Simulation summary

compound  symmetry  system  theory  boron-11 quadrupole coupling constant (QCC) [MHz]  EFG asymmetry (Vxx − Vyy)/Vzz  Voronoi spin population of the atom [electrons]  integrated p spin density inside the atomic PAW sphere [electrons]
h-boron nitride  No. 194  antisite boron on the nitrogen sublattice, at the measured lattice, charge -1, spin 1/2, about C3v symmetry, nucleus: B with 3 N at 1.45 Å, 2.87 Å from the atom with the most spin  HSE  3.74  0.00  0.021  -0.002